* (111) cubic nickel disilicide surface (Fm-3m, #225), 9.3 Å film: DFT-r2SCAN E_vac − EF 4.6 eV; vs experiment: NiSi2 (Fm-3m): work function 5.03 eV
* (11-20) hexagonal AgCu2Sn surface (P-6m2, #187), 6.1 Å film: rev-vdW-DF2 (remark: doubtful: the cells may differ in a second way, such as a distortion that only some of them made, so their differences needn't come from the stated change) E_vac − EF 4.5 eV
* (11-20) rhombohedral B2AsSb surface (R3m, #160), 5.3 Å film: rSCAN E_vac − EF 5.6 eV
* trigonal B2CTe (P3m1, #156), nanosheet, 3 layers: rev-vdW-DF2 (remark: doubtful) E_vac − EF 3.2 eV
* (11-20) trigonal AuCuSn2 surface (P-3m1, #164), 8.6 Å film: DFT-PBE E_vac − EF 4.5 eV
* (001) monoclinic Ni3In2Bi2 surface (C2/m, #12), 15.4 Å film: DFT-PBEsol E_vac − EF 4.0 eV
* Janus PtSSe (P3m1, #156), nanosheet, 3 layers: DFT (LDA) (remark: doubtful) E_vac − EF 4.7 eV
* D019 MoRh3 (P63/mmc), (0001) surface, 8.7 Å film: DFT-PBEsol E_vac − EF 5.2 eV
* (110) cubic NiCuAl surface (F-43m, #216), 5.9 Å film: DFT-PBE E_vac − EF 4.4 eV
* (101) tetragonal titanium diantimonide surface (I4/mcm, #140), 6.5 Å film: DFT (LDA) E_vac − EF 4.5 eV
* (11-20) rhombohedral ThPb surface (R-3m, #166), 7.0 Å film: r²SCAN+SOC E_vac − EF 3.2 eV
* K2MoCl6 (Fm-3m), (111) surface, 16.8 Å film: DFT-PBEsol E_vac − EF 5.1 eV
* Fe2P-type Pt2Ge (P-62m), (10-10) surface, 5.9 Å film: SCAN E_vac − EF 5.2 eV
* LiZn, (001) film, about 7 Å thick, with Cd for the outermost Li: DFT-PBE E_vac − EF 3.9 eV
* Co2ZrSi2 (I4/mmm), (100) surface, 7.4 Å film: DFT-PBEsol E_vac − EF 4.6 eV
* (001) monoclinic Ni3Al4 surface (C2/m, #12), 13.7 Å film: RPBE E_vac − EF 4.3 eV
* NbP (I41md), (110) surface, 5.9 Å film: DFT-PBEsol E_vac − EF 3.9 eV
* (010) monoclinic ordered Ta0.5Nb0.5P surface (Pc, #7), 14.1 Å film: WC E_vac − EF 4.0 eV
* WSiC2 (P3m1), (11-20) surface, 6.2 Å film: DFT-PBE E_vac − EF 4.9 eV
* (010) C54 titanium disilicide surface (Fddd, #70), 4.1 Å film: DFT-PBEsol E_vac − EF 4.5 eV; vs experiment: TiSi2 (Fddd): work function 3.95 eV
* PdNb2S6, neutral Nb vacancy in a sheet, 27-atom cell: DFT (LDA) (remark: doubtful) E_vac − EF 5.4 eV
* (0001) hexagonal ordered Hf0.25Zr0.75 surface (P6_3/mmc, #194), 5.1 Å film: DFT-PBE E_vac − EF 3.6 eV
* (11-20) trigonal WAlN2 surface (P3m1, #156), 7.4 Å film: rSCAN E_vac − EF 3.6 eV
* Hf2ZrNb2S10, nanosheet: RPBE E_vac − EF 5.6 eV